DFT results

At the DFT-PBE level, NaRbSn2I6 in P4/mmm shows a formation energy of -0.88 eV per atom.

According to PBE+U, RbLiMnO₃ in Cmcm, No. 63 has a formation energy of -1.90 eV per atom.